Simulation summary

| Crystal | Space group | Case | Method | Adsorption energy of CO predicted by a machine-learned interatomic potential on its own optimized structure, with no DFT optimization [eV] |
|---|---|---|---|---|
| Rh2PtSn | R-3m | (0001) surface | learned potential, on a structure that it relaxed and DFT didn't | -1.27 |